Simulation summary

At the HSE06 hybrid DFT level, CuMnP2O7 (space group C2) shows a calculated band-gap energy of 2.17 eV.
At the r2SCAN meta-GGA level, V3Zn (space group Cmmm) shows a Vzz(Zn) of -5.25 ×10²¹ V/m², an asymmetry parameter of the electric field gradient at Zn of 0.62, a Zn NQCC (absolute value) of 15.5 MHz and a highest Zn NQR frequency of 4.37 MHz.
According to r²SCAN+rVV10, Tl3Ca2CeSe6 (space group C2/m) has a R(450 nm) of 21 %, a R(550 nm) of 22 %, a R(633 nm) of 27 % and a R(650 nm) of 26 %.
According to HSE06 hybrid DFT, Gd3BiO7 (space group Cmcm) has a calculated band-gap energy of 2.71 eV.
According to r2SCAN meta-GGA, LaAgGa5 (space group P4/mmm) has an unscreened plasma energy of the conduction electrons of 5.71 eV, a lowest bare plasma energy over all polarisations of 4.66 eV, a position of the lowest plasmon resonance of 13.44 eV, a plasmonic quality factor −ε1/ε2 at 633 nm of 0.64, a total solar absorptance of an opaque surface of 27 % and a daylight transmission at 10 nm thickness of 17 %.
According to r²SCAN+rVV10, Bi2TeSeCl2 (space group P3m1) has an effective mass of holes in the a–b plane of 1.1 m_0 and a hole mass parallel to the c-axis of 1.2 m_0.
At the r2SCAN meta-GGA level, Ta4NbSn2 (space group R-3m) shows a tantalum 5d occupation number per atom of 4.1, a centroid of the occupied Ta 5d PDOS (EF = 0) of -2.17 eV, a niobium 4d occupation number per atom of 4.5, a centroid of the occupied Nb 4d PDOS (EF = 0) of -2.26 eV, a tin 5s occupation number per atom of 1.2 and a centroid of the occupied Sn 5s PDOS (EF = 0) of -8.69 eV.
At the r2SCAN meta-GGA level, Y6MgRu5 (space group Immm) shows a shortest Y–Ru distance of 2.91 Å and a shortest Y–Mg distance of 3.06 Å.
At the r2SCAN meta-GGA level, Ho5Au2Sb (space group I4/mcm) shows a Vzz(Sb) of -6.02 ×10²¹ V/m², an asymmetry parameter of the electric field gradient at Sb of 0.00, a Sb NQCC (absolute value) of 79.0 MHz and a highest Sb NQR frequency of 23.7 MHz.
According to r²SCAN+rVV10, C22H13F (space group P21) has a ΔE(VB1–VB2) of 0.00 eV.
At the r²SCAN+rVV10 level, BaCa3Ni (space group Pmn21) shows a Vzz(Ba) of 1.84 ×10²¹ V/m², an asymmetry parameter of the electric field gradient at Ba of 0.07, a Ba NQCC (absolute value) of 10.5 MHz, a highest Ba NQR frequency of 5.25 MHz, a Vzz(Ni) of 3.61 ×10²¹ V/m² and an asymmetry parameter of the electric field gradient at Ni of 0.14.
According to r²SCAN+rVV10, the 119Sn Mössbauer spectrum of Ba3SnS5 (space group I4/mcm) has a Sn isomer shift δ (vs. CaSnO3 or SnO2) of 1.17 mm/s, a ΔEQ(Sn) of 0.29 mm/s, a Vzz(Sn) of -3.54 ×10²¹ V/m² and an asymmetry parameter of the electric field gradient at Sn of 0.00.